Computed values

| Formula | Space group | Method | Bulk resistivity at room temperature [uOhm cm] |
|---|---|---|---|
| Ni5GaAs | P4/mmm | r2SCAN meta-GGA | 13 |